Calculated properties

| Formula | Space group | System | Method | ⟨d(C–N)⟩ over 3 N neighbors of the defect C [Å] | Total spin magnetic moment [Bohr magnetons] |
|---|---|---|---|---|---|
| beta-Si3N4 | P63/m | C on Si's site next to a vacancy of N, charge 0, Cs symmetry | r2SCAN | 1.466 | 1 |